Crystal; Space group; System; Theory; Remark; Substitution energy [eV]
chalcopyrite ZnGeP2; -; Nb replacing Ge, site fraction 1/8; r2SCAN+rVV10; -; 0.6
Hf5Si3; P-31m; Pd substituting for Hf (15-fold site), 1 in 30; DFT-PBEsol; -; 1.1
LiH2OCl; Pmma; P substituting for O, 1 in 8; DFT-PBEsol; -; 5.9
MoSi2-type Ti2Pd; -; Na replacing Ti, site fraction 1/18; DFT-HSE06; doubtful; 3.0
Mg6Rh2Pt; P-3m1; Ni substituting for Rh, 1 in 8; DFT-r2SCAN; -; 1.2
SnGe4Si; P3m1, #156; As replacing Ge (next to 1 Si and 3 Sn), site fraction 1/16; SCAN; doubtful: it includes the strain energy of another functional's geometry; 0.1
BaTiBi3; P63/mmc; Rb substituting for Ba, 1 in 6; DFT-HSE06; doubtful: it includes the strain energy of another functional's geometry; 1.7
Ge6SSeTe4; P3m1; Cl substituting for S, 1 in 4; DFT-HSE06; doubtful: it includes the strain energy of another functional's geometry; 0.3
Zr5C4N; C2/m, #12; Si replacing C (site 2 of 2), site fraction 1/12; DFT-r2SCAN; -; 2.8
Mg2Sn2GeO8; C2/m, #12; Sb replacing Sn, site fraction 1/4; DFT-r2SCAN; doubtful: two programs disagree under PBEsol; 2.2
Ga6PSb5; Pmm2, #25; In replacing Ga (site 3 of 4), site fraction 1/24; DFT-HSE06; -; 0.3
Ta4W5; I4/mmm, #139; Nb replacing W (next to 8 W), site fraction 1/15; vdW-DF-cx; doubtful: it includes the strain energy of another functional's geometry; 0.1
Cd3Zn5S5Se3; Cm; Br substituting for Se (next to 2 Cd and 2 Zn), 1 in 6; N12; doubtful: it includes the strain energy of another functional's geometry; 1.3
InSbTe2; -; Se replacing Te (5-fold site) in a sheet, site fraction 1/16; DFT-r2SCAN; doubtful: it includes the strain energy of another functional's geometry; -0.3
SnGe3Si; Cm, #8; N replacing Ge (site 1 of 6), site fraction 1/18; r2SCAN+D3(BJ)-ATM; -; 1.5
RbFeSe2; C2/c, #15; As replacing Se, site fraction 1/16; DFT-PBEsol; -; 1.4
Al2O3; Pbcn; V substituting for Al, 1 in 16; r2SCAN+D3(BJ); doubtful: it includes the strain energy of another functional's geometry; 2.0
zircon ScVO4; -; Pt replacing Sc, site fraction 1/6; optPBE-vdW; doubtful: it includes the strain energy of another functional's geometry; 10.7
NaPbIrH6; F-43m, #216; Mn replacing Ir, site fraction 1/4; DFT (LDA); doubtful: it includes the strain energy of another functional's geometry; 2.6
Mg3HgS4; Pmn2_1, #31; Bi replacing Mg (site 2 of 2), site fraction 1/12; DFT-PBEsol; -; 3.8
cubic perovskite BaMoO3; Pm-3m; Cd substituting for Mo, 1 in 8; AM05; doubtful: it includes the strain energy of another functional's geometry; 2.6
BeZn3Te4; P-4m2, #115; Cl replacing Te (next to 2 Be and 2 Zn), site fraction 1/16; DFT-r2SCAN; -; 1.2
monoclinic LaTaO4; -; Ba replacing La, site fraction 1/4; r2SCAN+rVV10; -; 4.4
In5AlAs2Sb4; Pm, #6; Hf replacing In (site 1 of 5), site fraction 1/10; DFT-r2SCAN; doubtful; 1.0